When trigonal RuW2AlN4 (P3m1) is calculated with r²SCAN, the mass density is 10.08 g/cm³, the mean NN distance is 1.927 Å, the lattice parameter a is 2.984 Å, the unit-cell edge length c is 11.79 Å and the average of the 4 shortest interatomic distances from the Ru site is 1.933 Å.
We ran HSE06+D3(BJ) on Zr2Sn3S4Se6 (P3m1) and found that its calculated band gap is 0.85 eV.